## Cu₂O(100) (native Cu oxide model, 5.6 bridging OH/nm²) vs. a-SiO₂ (4.1 OH/nm²), initial uptake of MoCl5 after the inhibitor bis(dimethylamino)dimethylsilane (100 Pa; a full layer wherever it stays), precursor at 10 Pa
transition-state theory on HSE06-D3(BJ)//r²SCAN+rVV10 (no better than guessing on published processes) results
remark: r2SCAN+rVV10 missed its lab check on sticking probabilities; first steps on ideal surfaces, not a film's selectivity; one patch of a glass that a learned potential made; the slab has a lower form; this approach missed its lab check on selectivity; uptake on oxidised Cu may be too high
log10 of the uptake rate on oxidised Cu over that on SiO₂ at 250 °C: 8.8